HfNTa (No. 129)
functional: DFT-r2SCAN
elongation of the Wulff shape: 1
degree of flatness of the equilibrium particle shape: 1.06
fraction of the Wulff shape covered by the predominant {hkl} family: 43.3 %
Wulff-shape surface energy Σγ_hkl A_hkl/ΣA_hkl: 2.12 J/m²
formation energy E_f of 5 nm NPs: -0.978 eV per atom
sphericity Ψ of the equilibrium particle shape: 0.87

N6Sc8Zr (No. 148)
functional: DFT-r2SCAN
elongation of the Wulff shape: 1
degree of flatness of the equilibrium particle shape: 1.12

SbO(PO4) (C2/c)
functional: r2SCAN+rVV10
elongation of the Wulff shape: 1.01
degree of flatness of the equilibrium particle shape: 1.246
fraction of the Wulff shape covered by the predominant {hkl} family: 41 %
Wulff-shape surface energy Σγ_hkl A_hkl/ΣA_hkl: 1.27 J/m²
formation energy E_f of 5 nm NPs: -1.860 eV per atom
sphericity Ψ of the equilibrium particle shape: 0.90

Ba8O24Ta7 (No. 156)
functional: DFT-r2SCAN
remark: with most of the surface rearranged
elongation of the Wulff shape: 1
degree of flatness of the equilibrium particle shape: 1.66
fraction of the Wulff shape covered by the predominant {hkl} family: 47 %
Wulff-shape surface energy Σγ_hkl A_hkl/ΣA_hkl: 0.80 J/m²
formation energy E_f of 5 nm NPs: -3.115 eV per atom
sphericity Ψ of the equilibrium particle shape: 0.84

CeN2Th (No. 166)
functional: DFT-r2SCAN
elongation of the Wulff shape: 1
degree of flatness of the equilibrium particle shape: 1
Wulff-shape surface energy Σγ_hkl A_hkl/ΣA_hkl: 1.023 J/m²
formation energy E_f of 5 nm NPs: -1.574 eV per atom

Ba2O6TeZn (No. 225)
functional: r2SCAN+rVV10
elongation of the Wulff shape: 1
degree of flatness of the equilibrium particle shape: 1
fraction of the Wulff shape covered by the predominant {hkl} family: 47 %
Wulff-shape surface energy Σγ_hkl A_hkl/ΣA_hkl: 1.27 J/m²
formation energy E_f of 5 nm NPs: -2.163 eV per atom
sphericity Ψ of the equilibrium particle shape: 0.96

Hf5Au3 (P4/mmm)
functional: DFT-r2SCAN
elongation of the Wulff shape: 1
degree of flatness of the equilibrium particle shape: 1.16
Wulff-shape surface energy Σγ_hkl A_hkl/ΣA_hkl: 1.753 J/m²
formation energy E_f of 5 nm NPs: -0.164 eV per atom

C2Cs2Pt (No. 164)
functional: DFT-r2SCAN
elongation of the Wulff shape: 4.16
degree of flatness of the equilibrium particle shape: 1
fraction of the Wulff shape covered by the predominant {hkl} family: 85 %
Wulff-shape surface energy Σγ_hkl A_hkl/ΣA_hkl: 0.307 J/m²
formation energy E_f of 5 nm NPs: -0.086 eV per atom
sphericity Ψ of the equilibrium particle shape: 0.74

CuAu-ordered InGaSb2 (P-4m2)
functional: DFT-r2SCAN
elongation of the Wulff shape: 1.02
degree of flatness of the equilibrium particle shape: 1
fraction of the Wulff shape covered by the predominant {hkl} family: 62 %
Wulff-shape surface energy Σγ_hkl A_hkl/ΣA_hkl: 0.49 J/m²
formation energy E_f of 5 nm NPs: -0.099 eV per atom
sphericity Ψ of the equilibrium particle shape: 0.93

CSiTi3 (No. 63)
functional: DFT-r2SCAN
elongation of the Wulff shape: 1.07
degree of flatness of the equilibrium particle shape: 1.14
fraction of the Wulff shape covered by the predominant {hkl} family: 42.9 %
Wulff-shape surface energy Σγ_hkl A_hkl/ΣA_hkl: 2.27 J/m²
formation energy E_f of 5 nm NPs: -0.618 eV per atom
sphericity Ψ of the equilibrium particle shape: 0.92

Hf6In2N (No. 164)
functional: DFT-r2SCAN
elongation of the Wulff shape: 1.18
degree of flatness of the equilibrium particle shape: 1
fraction of the Wulff shape covered by the predominant {hkl} family: 36 %
Wulff-shape surface energy Σγ_hkl A_hkl/ΣA_hkl: 1.72 J/m²
formation energy E_f of 5 nm NPs: -0.313 eV per atom
sphericity Ψ of the equilibrium particle shape: 0.94

Ba11In6O3 (No. 140)
functional: r2SCAN+rVV10
elongation of the Wulff shape: 1
degree of flatness of the equilibrium particle shape: 1.07
fraction of the Wulff shape covered by the predominant {hkl} family: 22 %
Wulff-shape surface energy Σγ_hkl A_hkl/ΣA_hkl: 0.674 J/m²
formation energy E_f of 5 nm NPs: -1.074 eV per atom
sphericity Ψ of the equilibrium particle shape: 0.97

CuPdZr (No. 107)
functional: DFT-r2SCAN
elongation of the Wulff shape: 1.16
degree of flatness of the equilibrium particle shape: 1
fraction of the Wulff shape covered by the predominant {hkl} family: 36 %
Wulff-shape surface energy Σγ_hkl A_hkl/ΣA_hkl: 1.792 J/m²
formation energy E_f of 5 nm NPs: -0.271 eV per atom
sphericity Ψ of the equilibrium particle shape: 0.93

L12 Pt3Zn (Pm-3m)
functional: DFT-r2SCAN
elongation of the Wulff shape: 1
degree of flatness of the equilibrium particle shape: 1
fraction of the Wulff shape covered by the predominant {hkl} family: 58 %
Wulff-shape surface energy Σγ_hkl A_hkl/ΣA_hkl: 1.652 J/m²
formation energy E_f of 5 nm NPs: -0.168 eV per atom
sphericity Ψ of the equilibrium particle shape: 0.94

As2SSc6 (No. 12)
functional: DFT-r2SCAN
elongation of the Wulff shape: 1.02
degree of flatness of the equilibrium particle shape: 1.08
fraction of the Wulff shape covered by the predominant {hkl} family: 43 %
Wulff-shape surface energy Σγ_hkl A_hkl/ΣA_hkl: 1.083 J/m²
formation energy E_f of 5 nm NPs: -1.025 eV per atom
sphericity Ψ of the equilibrium particle shape: 0.91

MoW (No. 65)
functional: DFT-r2SCAN
elongation of the Wulff shape: 1.01
degree of flatness of the equilibrium particle shape: 1
fraction of the Wulff shape covered by the predominant {hkl} family: 29 %
Wulff-shape surface energy Σγ_hkl A_hkl/ΣA_hkl: 3.37 J/m²
formation energy E_f of 5 nm NPs: 0.413 eV per atom
sphericity Ψ of the equilibrium particle shape: 0.96

As2Br9Cs3 (No. 164)
functional: r2SCAN+rVV10
elongation of the Wulff shape: 1
degree of flatness of the equilibrium particle shape: 1.28
fraction of the Wulff shape covered by the predominant {hkl} family: 41 %
Wulff-shape surface energy Σγ_hkl A_hkl/ΣA_hkl: 0.19 J/m²
formation energy E_f of 5 nm NPs: -1.187 eV per atom

orthorhombic perovskite CaHfO3
functional: r2SCAN+rVV10
elongation of the Wulff shape: 1.03
degree of flatness of the equilibrium particle shape: 1.01
fraction of the Wulff shape covered by the predominant {hkl} family: 41 %
Wulff-shape surface energy Σγ_hkl A_hkl/ΣA_hkl: 1.653 J/m²
formation energy E_f of 5 nm NPs: -3.545 eV per atom
sphericity Ψ of the equilibrium particle shape: 0.94

PPd5Zn2 (No. 55)
functional: DFT-r2SCAN
elongation of the Wulff shape: 1
degree of flatness of the equilibrium particle shape: 1.119
fraction of the Wulff shape covered by the predominant {hkl} family: 17 %
Wulff-shape surface energy Σγ_hkl A_hkl/ΣA_hkl: 1.32 J/m²
formation energy E_f of 5 nm NPs: -0.382 eV per atom
sphericity Ψ of the equilibrium particle shape: 0.96

Fe8MnNb3 (No. 160)
functional: DFT-r2SCAN
elongation of the Wulff shape: 1
degree of flatness of the equilibrium particle shape: 1.01
fraction of the Wulff shape covered by the predominant {hkl} family: 27 %
Wulff-shape surface energy Σγ_hkl A_hkl/ΣA_hkl: 2.61 J/m²
formation energy E_f of 5 nm NPs: 0.215 eV per atom
sphericity Ψ of the equilibrium particle shape: 0.98

Ca2N2Zn (No. 139)
functional: r2SCAN+rVV10
elongation of the Wulff shape: 1.31
degree of flatness of the equilibrium particle shape: 1
fraction of the Wulff shape covered by the predominant {hkl} family: 64 %
Wulff-shape surface energy Σγ_hkl A_hkl/ΣA_hkl: 0.92 J/m²
formation energy E_f of 5 nm NPs: -0.778 eV per atom
sphericity Ψ of the equilibrium particle shape: 0.82

CdLa3O (No. 74)
functional: r2SCAN+rVV10
elongation of the Wulff shape: 1
degree of flatness of the equilibrium particle shape: 1
fraction of the Wulff shape covered by the predominant {hkl} family: 25 %
Wulff-shape surface energy Σγ_hkl A_hkl/ΣA_hkl: 1.101 J/m²
formation energy E_f of 5 nm NPs: -1.221 eV per atom
sphericity Ψ of the equilibrium particle shape: 0.96

C5Ta2Ti4 (No. 12)
functional: DFT-r2SCAN
elongation of the Wulff shape: 1.01
degree of flatness of the equilibrium particle shape: 1
fraction of the Wulff shape covered by the predominant {hkl} family: 64.9 %
Wulff-shape surface energy Σγ_hkl A_hkl/ΣA_hkl: 2.15 J/m²
formation energy E_f of 5 nm NPs: -0.735 eV per atom
sphericity Ψ of the equilibrium particle shape: 0.82

chalcopyrite AlCuSe2
functional: r2SCAN+rVV10
elongation of the Wulff shape: 1.23
degree of flatness of the equilibrium particle shape: 1
fraction of the Wulff shape covered by the predominant {hkl} family: 39 %
Wulff-shape surface energy Σγ_hkl A_hkl/ΣA_hkl: 0.64 J/m²
formation energy E_f of 5 nm NPs: -0.627 eV per atom
sphericity Ψ of the equilibrium particle shape: 0.92